First-principles data

pristine Ta(110), F atom (in C4F2; bonded to C; F-C 1.35 Å) of reacted hexafluorobutadiene (split into 4 × F (on Ta) and C4F2 (on Ta)), areal coverage of 0.81 per square nanometer
functional: PBEsol ΔSCF on r2SCAN+rVV10 geometries
remark: its lab check passed, but had no case like this; other products may be lower
BE(F 1s) relative to the Fermi edge with single-line experimental calibration: 685.95 eV

wurtzite ZnO(10-10) face after fluorination to 11.9 F atoms per nm², F atom (bonded to 2 Zn of the surface; one of 3 alike) of reacted NF3 (split into NO (with O from the slab, with no bond to the surface) and 3 × F (on Zn)), areal coverage of 0.75 per square nanometer
functional: r2SCAN ΔSCF on r2SCAN+rVV10 geometries
remark: its lab check passed, but had no case like this; the surface is metastable, as it has a lower form; other products may be lower
F 1s BE (vs. E_vac of the adsorbate-free surface, one-point calibration to experiment): 691.41 eV

clean β-Si3N4(0001) surface, F atom (in F4Mo; bonded to Mo; F-Mo 1.83 Å; one of 2 alike) of reacted MoF6 (split into F3Mo (on N) and 3 × F (on Si)), areal coverage of 0.67 per square nanometer
functional: HSE06 ΔSCF on r2SCAN+rVV10 geometries
remark: its lab check passed, but had no case like this; the surface is metastable, as it has a lower form; other products may be lower; less sure, as electrons probably drifted into a level that the hole pulls down
F 1s BE (vs. E_vac of the adsorbate-free surface, one-point calibration to experiment): 691.24 eV

bare 4H-SiC(11-20), F atom (bonded to Si of the surface) of reacted HF (split into F (on Si) and H (on C)), coverage 0.93 per nm²
functional: PBEsol ΔSCF on r2SCAN+rVV10 geometries
remark: other products may be lower
F 1s BE (vs. E_vac of the adsorbate-free surface, one-point calibration to experiment): 690.61 eV